Computed values

Formula & Symmetry & System & Theory & Remark & Result \\
\hline
Mg3RuPd2Sn3 & P-62m, no. 189 & substitutional Ge impurity at the Sn site, 1 in 9 & TM & - & density of states within about 0.4 eV of the Fermi level 0.433 states/eV per atom \\
Zr4V2C3N3 & P3m1, no. 156 & - & r²SCAN & doubtful & density of states within about 0.4 eV of the Fermi level 0.406 states/eV per atom; spin polarisation near the Fermi level 16.77 %; largest spin moment on one atom 1.585 μB \\